* Ir3Si (I4/mcm): anisotropic Eliashberg theory in PBEsol superconducting temperature by anisotropic Eliashberg theory 1.0 K